First-principles data

r2SCAN run on molybdenum [#229], interstitial-substitutional C-P pair (P on the Mo site), pair at 2.76 Å in a cell of 108 lattice sites, no bridging host atoms, 5 Mo in the first shell of C (remark: not checked against measurements; the interaction reaches far, so further shells and periodic images may matter) finished: binding energy (positive for attraction) = -0.514 eV
PBEsol on rescaled r2SCAN geometries run on nickel monosilicide [#62], defect complex of Ge_Si with off-centre C_Ni, MnP-type, supercell with 96 lattice sites (remark: not checked against measurements; may include binding to the vacancy beside C) finished: maximum binding energy among the configurations examined (attraction positive) = 0.154 eV
r2SCAN run on elemental ruthenium [#194], pair of Si atoms, each substituting for Ru,, 96-site cell, d_pair = 2.92 Å, site-to-site distance 2.71 Å, 4 host neighbors in common (remark: this method missed its lab check on indium's pairs in Cu and Ag; the interaction reaches far, so further shells and periodic images may matter) finished: binding energy (positive for attraction) = -0.145 eV